- the gas-phase dissociative ionization e⁻ + SeO2Cl2 → SeO2Cl + Cl⁺ + 2 e⁻: B2GP-PLYP-D3(BJ)//ωB97X-D3(BJ) (remark: not checked against measurements) thermochemical threshold energy at 0 K 14.83 eV
- the gas-phase dissociative electron attachment e⁻ + BrF3 → BrF2 + F⁻: PBE0-D3(BJ)//ωB97X-D3(BJ) (remark: not checked against measurements) thermochemical threshold energy at 0 K -0.97 eV
- ion-pair production in the gas phase (e + MoO2Cl(NH2) → MoO2(NH2)⁺ + Cl⁻ + e): CCSD(T)//ωB97X-D3(BJ) (remark: not checked against measurements; some of this molecule's thresholds have a large triples correction) thermochemical threshold energy at 0 K 9.20 eV
- the gas-phase dissociative ionization e⁻ + Hf(NEt2)4 → Hf(NEt2)3⁺ (rearranged) + NEt2 + 2 e⁻: PBE0-D3(BJ)//ωB97X-D3(BJ) (remark: not checked against measurements) thermochemical threshold energy at 0 K 8.52 eV
- gas-phase dissociative ionization e⁻ + SiCl(NHMe) → SiCl + NHMe⁺ (rearranged) + 2 e⁻: ωB97M-V//ωB97X-D3(BJ) (remark: not checked against measurements) thermochemical threshold energy at 0 K 10.28 eV
- gas-phase dissociative electron attachment e⁻ + VO(OMe) → VO + OCH3⁻: B2GP-PLYP-D3(BJ)//ωB97X-D3(BJ) (remark: not checked against measurements) thermochemical threshold energy at 0 K 2.50 eV
- ion-pair production in the gas phase (e + SiOFBr → SiOBr⁺ + F⁻ + e): PBE0-D3(BJ)//ωB97X-D3(BJ) (remark: not checked against measurements) thermochemical threshold energy at 0 K 11.80 eV
- ion-pair production in the gas phase (e + HfF2Cl2 → HfFCl2⁺ + F⁻ + e): PBE0-D3(BJ)//ωB97X-D3(BJ) (remark: not checked against measurements) thermochemical threshold energy at 0 K 11.36 eV
- gas-phase dissociative ionization e⁻ + SnMe2(SiH3) → SnMe2⁺ + SiH3 + 2 e⁻: r2SCAN-D4//ωB97X-D3(BJ) (remark: not checked against measurements) thermochemical threshold energy at 0 K 9.21 eV
- gas-phase dissociative electron attachment e⁻ + c-C5H10 → C5H9 (SMILES [CH]1CCCC1) + H⁻, parent molecule: cyclopentane: B2GP-PLYP-D3(BJ)//ωB97X-D3(BJ) (remark: not checked against measurements) thermochemical threshold energy at 0 K 3.47 eV
- appearance of H⁺ from gaseous Si2H3 under electron impact (co-products: SiHSiH + 2 e⁻), parent molecule: disilenyl radical: CCSD(T)//ωB97X-D3(BJ) (remark: not checked against measurements) thermochemical threshold energy at 0 K 15.71 eV
- gas-phase ion-pair formation e⁻ + AsCl2(OEt) → AsCl2⁻ + OEt⁺ (rearranged) + e⁻: CCSD(T)//ωB97X-D3(BJ) (remark: not checked against measurements; a ground state's spin is unsure) thermochemical threshold energy at 0 K 7.81 eV
- the gas-phase dissociative electron attachment e⁻ + HfF2(OH)2 → HfF2(OH) + OH⁻: PBE0-D3(BJ)//ωB97X-D3(BJ) (remark: not checked against measurements) thermochemical threshold energy at 0 K 3.99 eV
- dissociative electron attachment to gas-phase TiBr4 yielding TiBr3⁻ + Br: B2GP-PLYP-D3(BJ)//ωB97X-D3(BJ) (remark: not checked against measurements) thermochemical threshold energy at 0 K 1.36 eV
- gas-phase dissociative ionization e⁻ + Re(OMe) → Re⁺ + OCH3 + 2 e⁻: PBE0-D3(BJ)//ωB97X-D3(BJ) (remark: not checked against measurements) thermochemical threshold energy at 0 K 10.30 eV
- H-atom loss on electron ionization of gaseous GeH(OH)3 (products: Ge(OH)3⁺ + H + 2 e⁻): B2GP-PLYP-D3(BJ)//ωB97X-D3(BJ) (remark: not checked against measurements) thermochemical threshold energy at 0 K 11.11 eV
- appearance of F⁺ from gaseous TiF2 under electron impact (co-products: TiF + 2 e⁻): PBE0-D3(BJ)//ωB97X-D3(BJ) (remark: not checked against measurements) thermochemical threshold energy at 0 K 23.69 eV
- gas-phase dissociative ionization e⁻ + Ru(chd)(CO) → Ru(CO)⁺ + chd + 2 e⁻, chd: 1,3-cyclohexadiene: B2GP-PLYP-D3(BJ)//ωB97X-D3(BJ) (remark: not checked against measurements) thermochemical threshold energy at 0 K 10.65 eV
- gas-phase dissociative ionization e⁻ + InH(OEt) → InH⁺ + OEt + 2 e⁻: ωB97M-V//ωB97X-D3(BJ) (remark: not checked against measurements; a structure keeps a stray imaginary mode) thermochemical threshold energy at 0 K 9.78 eV
- the gas-phase dissociative electron attachment e⁻ + Ti(vinyl)(OMe)3 → Ti(OMe)3 + C2H3⁻: B2GP-PLYP-D3(BJ)//ωB97X-D3(BJ) (remark: not checked against measurements) thermochemical threshold energy at 0 K 2.28 eV
- I-atom loss on electron ionization of gaseous SiH2FI (products: SiH2F⁺ + I + 2 e⁻): B2GP-PLYP-D3(BJ)//ωB97X-D3(BJ) (remark: not checked against measurements) thermochemical threshold energy at 0 K 11.28 eV
- the gas-phase ion-pair formation e⁻ + Sn(OH) → Sn⁺ + OH⁻ + e⁻: B2GP-PLYP-D3(BJ)//ωB97X-D3(BJ) (remark: not checked against measurements) thermochemical threshold energy at 0 K 9.05 eV
- gas-phase dissociative electron attachment e⁻ + Ge(dmamp) → Ge⁻ + dmamp, dmamp: 1-dimethylamino-2-methyl-2-propoxo: B2GP-PLYP-D3(BJ)//ωB97X-D3(BJ) (remark: not checked against measurements) thermochemical threshold energy at 0 K 3.33 eV
- gas-phase dissociative electron attachment e⁻ + GeCl3(NHMe) → GeCl2(NHMe)⁻ + Cl: ωB97M-V//ωB97X-D3(BJ) (remark: not checked against measurements) thermochemical threshold energy at 0 K 0.72 eV
- gas-phase dissociative electron attachment e⁻ + AlMe2(dmp) → AlMe2⁻ + dmp, dmp: 3-dimethylaminopropyl: r2SCAN-D4//ωB97X-D3(BJ) (remark: not checked against measurements) thermochemical threshold energy at 0 K 3.36 eV
- the gas-phase ion-pair formation e⁻ + SiFClI2 → SiClI2⁺ + F⁻ + e⁻: CCSD(T)//ωB97X-D3(BJ) (remark: not checked against measurements) thermochemical threshold energy at 0 K 10.35 eV
- appearance of O⁺ from gaseous SbOF3 under electron impact (co-products: SbF3 + 2 e⁻): CCSD(T)//ωB97X-D3(BJ) (remark: not checked against measurements) thermochemical threshold energy at 0 K 15.63 eV
- reaction Mo(C4H6)(CO)2(g) + e⁻ → Mo(C4H6)(CO)⁻(g) + CO(g), ligand: butadiene: ωB97M-V//ωB97X-D3(BJ) (remark: not checked against measurements; a ground state's spin is unsure) thermochemical threshold energy at 0 K 1.02 eV
- gas-phase dissociative electron attachment e⁻ + InH2(NHMe) → InH2 + NHMe⁻: CCSD(T)//ωB97X-D3(BJ) (remark: not checked against measurements) thermochemical threshold energy at 0 K 2.60 eV
- Cl-atom loss on electron ionization of gaseous SiCl2(NH2) (products: SiCl(NH2)⁺ + Cl + 2 e⁻): r2SCAN-D4//ωB97X-D3(BJ) (remark: not checked against measurements) thermochemical threshold energy at 0 K 11.71 eV
- gas-phase dissociative electron attachment e⁻ + SiH3(hfac) → SiH3⁻ + hfac, hfac: hexafluoroacetylacetonato: ωB97M-V//ωB97X-D3(BJ) (remark: not checked against measurements) thermochemical threshold energy at 0 K 2.73 eV
- F⁻ production by DEA to gas-phase GaFI2 with GaI2 as the neutral fragment: CCSD(T)//ωB97X-D3(BJ) (remark: not checked against measurements) thermochemical threshold energy at 0 K 1.80 eV